Computed values

r²SCAN predicts that the (100) tetragonal Al$_2$NP surface (No. 115) (t$_{film}$ = 16.0 Å) has a CBM depth below vacuum of 4.0 eV.
GFN1-xTB (tight binding) predicts that cubic ordered Al$_{0.75}$Ga$_{0.25}$P (No. 215) has a mixing energy relative to AlP and GaP in the F$\bar{4}$3m structure of -35.20 meV per atom.
LDA gives a (11$\bar{2}$0)-oriented surface of rhombohedral cesium oxide (Cs$_2$O) (No. 166) (t$_{film}$ = 8.5 Å) a calculated bandgap of 1.2 eV. Experimentally, bulk Cs2O (R-3m) has a band gap of 2.0 eV (approximate).
GGA-PBE gives N substituting for O (site 1 of 4) in BeCu3O4 (P3m1) (6.25% N) a DOS near E$_F$ (about ±0.4 eV) of 0.825 states/eV per atom, a total magnetic moment per cell of 0.038 Bohr magnetons and a largest single-site spin moment (m$_{max}$) of 0.005 Bohr magnetons.
MACE-MPA-0 (machine-learned potential) gives trigonal GeSe$_2$ (No. 164) (remark: doubtful: it includes the strain energy of another functional's geometry) a heat of formation of -0.1 eV/atom. Experimentally, GeSe2 (phase not stated) has a formation enthalpy of -93.2 kJ/mol, or -0.322 eV/atom (single crystal, 298.15 K, mean of two discrepant calorimetric methods, uncertainty 12 kJ/mol, fluorine combustion).
GGA-PBE gives the (001) B20 CrSi surface (t$_{film}$ = 9.2 Å) (remark: doubtful) a surface energy γ of 2.1 J m⁻².
GGA-PBEsol gives ZnTe (F-43m) a polycrystalline P-wave velocity of 3.821 km s⁻¹, a shear sound speed (polycrystalline) of 2.053 km s⁻¹ and a θ$_D$ from elastic constants of 224.9 K. Experimentally, it has a longitudinal speed of sound of 3.8 km/s (298 K) and a Debye temperature of 215 K (zinc blende, effective value from Lamb-Mössbauer factor, 67Zn Mössbauer recoil-free fraction).
MACE-MPA-0 (machine-learned potential) gives V$_\text{Te}^{0}$ (site 2 of 5) in rhombohedral gallium telluride (Ga$_7$Te$_{10}$) (No. 155) (34-atom cell, Te-rich growth conditions) an E$_f$ of 1.2 eV.
rev-vdW-DF2 gives monoclinic Ga$_4$AlScY$_2$N$_8$ (No. 12) a m$_e$* of 0.51 m₀.
HSE03 predicts that a sheet of In2SeS (remark: doubtful) has a CBM depth below vacuum of 4.2 eV.
SevenNet-l3i5 (machine-learned potential) gives a two-dimensional crystal of Bi$_3$SbTe$_3$Se$_3$ a ΔE$_{mix}$ vs. isostructural 2D Bi$_3$SbTe$_6$ and 2D Bi$_3$SbSe$_6$ of 11.02 meV per atom.
RPBE predicts that the (110) tetragonal ordered Ge$_{0.5}$Si$_{0.5}$O$_2$ surface (No. 109) (t$_{film}$ = 6.5 Å) has a surface energy γ of 0.6 J m⁻².
RPBE predicts that the (010) monoclinic PdPtGeSi surface (No. 11) (t$_{film}$ = 7.2 Å) (remark: doubtful: it includes the strain energy of another functional's geometry) has a surface energy γ of 1.1 J m⁻².
GGA-PBE gives anti-ThCr2Si2-type BiLa$_2$O$_2$ (remark: doubtful) a DOS near E$_F$ (about ±0.2 eV) of 0.156 states/eV per atom.
GGA-PBEsol predicts that tetragonal intermetallic K$_5$Sr$_2$Bi$_3$ (No. 139) has a softest optical mode frequency at q = 0 (negative if unstable) of 27.45 1/cm.
PW91 predicts that orthorhombic Sn$_2$SiGe$_3$ (No. 36) (remark: doubtful: it includes the strain energy of another functional's geometry) has a heat of formation of 0.1 eV/atom.
SevenNet-l3i5 (machine-learned potential) gives monoclinic titanium zirconium niobium silicide (Ti$_2$ZrNbSi$_8$) (No. 8) a volume of 15 Å³/atom.
GGA-PBE gives a (101)-oriented surface of tetragonal copper oxide (CuO) (No. 131) (t$_{film}$ = 12.8 Å) a surface energy γ of 0.6 J m⁻².
AM05 gives Ag$_\text{Au}$ in orthorhombic Au (No. 63) (biaxial ε$_∥$ = +0.8% on (11$\bar{2}$0), 12.5% Ag) (remark: doubtful) a DOS near E$_F$ (about ±0.4 eV) of 0.279 states/eV per atom.
GGA-PBEsol predicts that a thin (111)-oriented layer of intermetallic LiCd (thickness of about 8 Å, with substitution of the outermost Cd by Zn) has an average nearest-neighbor distance ⟨d$_{NN}$⟩ of 2.708 Å.
HSE06@PBE gives a (010)-oriented surface of orthorhombic gold oxide (Au$_2$O$_3$) (No. 43) (t$_{film}$ = 9.6 Å) a valence band maximum below the vacuum level of 7.5 eV.
rVV10 predicts that a neutral O interstitial in graphite (C) (P63/mmc) (48-atom cell, from the pure elements) has an E$_f$ of 1.6 eV.
PBE+D3(BJ) predicts that SnPt3S8 (P-3m1) has a volume of 19 Å³/atom.
r²SCAN predicts that N$_\text{O}$ in TiO$_2$-II (No. 60) (1 out of 16) has a total magnetic moment per cell of 1 Bohr magnetons and a largest single-site spin moment (m$_{max}$) of 0.612 Bohr magnetons.